crystal	case	functional	remark	result
gaseous Ta(iPr)F4	name: tetrafluoro(isopropyl)tantalum	binary-encounter-Bethe (BEB) theory on Hartree-Fock orbitals with an ωB97M-V threshold	not checked against measurements; Hartree-Fock's electronic state may differ from DFT's	peak total electron-impact ionisation cross-section 14.2 Å²; electron kinetic energy at the ionisation cross-section peak (E_peak) 98 eV
Si	pair made of an iron interstitial defect and zinc on a lattice site, charge -1, spin 3/2, about C3v symmetry, nucleus: Si with 4 Si at 2.34 to 2.39 Å and 1 Fe at 2.46 Å, 2.46 Å from the atom with the most spin, mean of 3 alike	HSE06	the isotropic part lacks core polarization	²⁹Si A-tensor principal component of least magnitude -1.04 MHz; middle principal silicon-29 HFC value by magnitude -3.87 MHz; largest-magnitude principal value of the ²⁹Si hyperfine tensor -4.24 MHz
amorphous InGaZnO4 (cooled at 270 K/ps)	In atom (bonded to 5 O; 3.09 Å from the defect) at interstitial H (charge +1; as a hydroxyl; nearest metals In at 2.7 Å, Zn at 2.8 Å, In at 2.8 Å, In at 3.1 Å and In at 3.1 Å)	r²SCAN	not checked against measurements; a learned potential made the glass; includes a lasting rearrangement of the glass; without the cell's charged background, about 0.2 eV higher per unit of positive charge; with the core hole its sign may differ	initial-state chemical shift of the In 1s binding energy from its mean in the defect-free film 0.10 eV; defect-induced initial-state shift in the In 1s binding energy of the same atom -0.38 eV
Ru(EtCp)2 adsorbed on bare monoclinic ZrO2(-111)	associative (non-dissociative) adsorption at 0.75 nm⁻²	r2SCAN+rVV10	-	q_ads (Bader, net) 0.04 e; adsorption-induced vacuum level shift -0.76 eV
dissociation of adsorbed RuO₂ into adsorbed RuO and O on Ru(101̄5)	-	rev-vdW-DF2	-	ruthenium-oxygen distance in the activated complex (bond being broken) 2.39 Å; imaginary frequency of the transition state (magnitude, rigid slab) 185 1/cm; Bader charge on the adsorbate in the transition state (net) -1.31 e; ΔZPE‡ (forward) -0.02 eV
gaseous Si(OH)(OtBu)2⁺	singlet, cation of: bis(tert-butoxo)(hydroxo)silicon	ωB97X-D3(BJ)	-	shortest distance from the central silicon atom to a ligand oxygen atom 1.555 Å; max. central atom-ligand distance d(Si-O) 1.585 Å; O-Si-O bond angle (min.) 118 °; widest angle at silicon between two Si–O bonds 123 °
HNMe2 adsorbed on bare monoclinic HfO2(-111)	coverage 0.76 per nm², intact	r2SCAN+rVV10	-	q_ads (Bader, net) 0.08 e; adsorption-induced vacuum level shift -0.66 eV
single Ti atom adsorbed on a free-standing 1H-MoS₂ monolayer containing one substitutional Nb at one Mo site	-	RPBE on r2SCAN+rVV10 geometries	the same calculation in r2SCAN+rVV10 missed its lab check	E_sheet + E_free atom − E_sheet+atom at the most stable site 3.64 eV; saddle-point energy for passing through, measured from the free-atom limit -0.24 eV; energy at the global minimum site vs. adatom on the pristine sheet -1.56 eV; saddle-point energy for permeation through the sheet, relative to an adatom on the pristine sheet 1.84 eV